Simulation summary

Crystal, Case, Functional, Remark, Result
amorphous indium gallium oxide with an atomic In:Ga ratio of 1:1, "Ga atom (bonded to 4 O and 1 H; to 5 O without the defect; 2.07 Å from the defect) at an O vacancy holding one H (charge +1; as H on metal; the missing O was bonded to 2 In and 2 Ga; nearest metals Ga at 2.1 Å, In at 2.2 Å, Ga at 2.4 Å, In at 2.9 Å and In at 3.4 Å)", r2SCAN, "not checked against measurements; a learned potential made the glass; the structure isn't a minimum in HSE06; without the cell's charged background, about 0.2 eV higher per unit of positive charge; with the core hole its sign may differ", initial-state ΔBE(Ga 1s) vs. the Ga mean in the defect-free film 0.75 eV; initial-state Ga 1s core-level binding energy shift relative to the same atom in the defect-free structure 0.66 eV
amorphous Ga-Zn oxide (Ga:Zn = 2:1), "Ga atom (with a share of the trapped electrons; neighbours O at 1.88, 1.90 and 1.93 Å; nearest metal Ga at 2.59 Å; 1.49 Å from the defect) at an O vacancy with one H 2.8 Å away (charge -1; as H on metal; the missing O was bonded to 2 Ga and 1 Zn; the metals nearest to the vacant site are Ga at 1.5 Å, Ga at 1.5 Å, Zn at 2.6 Å, Ga at 3.5 Å and Zn at 3.5 Å)", r2SCAN, "not checked against measurements; a learned potential made the glass; metals trap two of the electrons; without the cell's charged background, about 0.2 eV higher per unit of positive charge; with the core hole its sign may differ", initial-state ΔBE(Ga 1s) vs. the Ga mean in the defect-free film 0.01 eV; initial-state Ga 1s core-level binding energy shift relative to the same atom in the defect-free structure 0.10 eV
amorphous 1:4:1 indium-gallium-zinc oxide, "Ga atom (neighbours O at 1.81, 1.81, 1.83 and 1.85 Å; nearest metal Ga at 2.83 Å), undefected host, quenched structure no. 8", r2SCAN, not checked against measurements; a learned potential made the glass, initial-state ΔBE(Ga 1s) vs. the Ga mean in the defect-free film 0.02 eV
amorphous gallium zinc oxide with an atomic Ga:Zn ratio of 5:1, "Ga atom (bonded to 4 O; 2.52 Å from the defect) at an O vacancy holding two H (charge 0; as two H on metals; the missing O was bonded to 3 Ga; nearest metals Ga at 1.7 Å, Ga at 1.9 Å, Ga at 2.3 Å, Ga at 3.3 Å and Ga at 3.4 Å)", r2SCAN, not checked against measurements; a learned potential made the glass; with the core hole its sign may differ, initial-state ΔBE(Ga 1s) vs. the Ga mean in the defect-free film 0.41 eV; initial-state Ga 1s core-level binding energy shift relative to the same atom in the defect-free structure 0.02 eV
amorphous Ga2O3 (a-Ga2O3), "Ga atom (bonded to 5 O; 3.64 Å from the defect) at an O vacancy with one H 2.3 Å away (charge -1; as H on metal; the missing O was bonded to 3 Ga; the metals nearest to the vacant site are Ga at 1.0 Å, Ga at 1.7 Å, Ga at 3.0 Å, Ga at 3.5 Å and Ga at 3.6 Å)", r2SCAN, "not checked against measurements; a learned potential made the glass; metals trap two of the electrons; includes a lasting rearrangement of the glass; without the cell's charged background, about 0.2 eV higher per unit of positive charge; with the core hole its sign may differ", initial-state ΔBE(Ga 1s) vs. the Ga mean in the defect-free film 0.20 eV; initial-state Ga 1s core-level binding energy shift relative to the same atom in the defect-free structure -0.17 eV
amorphous In-Ga oxide (In:Ga = 1:5), "Ga atom (bonded to 5 O; 3.78 Å from the defect) at an O vacancy holding two H (charge +2; as one H on metal and a hydroxyl; the missing O was bonded to 3 Ga; nearest metals Ga at 1.9 Å, Ga at 1.9 Å, Ga at 3.1 Å, Ga at 3.8 Å and Ga at 3.9 Å)", r2SCAN, "not checked against measurements; a learned potential made the glass; without the cell's charged background, about 0.2 eV higher per unit of positive charge; with the core hole its sign may differ", initial-state ΔBE(Ga 1s) vs. the Ga mean in the defect-free film 0.27 eV; initial-state Ga 1s core-level binding energy shift relative to the same atom in the defect-free structure -0.01 eV
amorphous 2:3:1 indium-gallium-zinc oxide, "Ga atom (bonded to 4 O; to 5 O without the defect; 2.35 Å from the defect) at an O vacancy holding two H (charge +2; as one H on metal and a hydroxyl; the missing O was bonded to 2 In and 2 Ga; nearest metals Ga at 1.9 Å, Ga at 2.4 Å, In at 2.5 Å, In at 3.0 Å and In at 3.4 Å)", r2SCAN, "not checked against measurements; a learned potential made the glass; without the cell's charged background, about 0.2 eV higher per unit of positive charge; with the core hole its sign may differ", initial-state ΔBE(Ga 1s) vs. the Ga mean in the defect-free film 0.50 eV; initial-state Ga 1s core-level binding energy shift relative to the same atom in the defect-free structure 0.10 eV